Calculated properties

SCAN predicts that Na4LiSbO5 (Cm) (remark: doubtful: it includes the strain energy of another functional's geometry) has an energy of mixing ΔE_mix (reference states: Li5SbO5 and Na5SbO5, both in space group C2/m) of 36.88 meV/atom.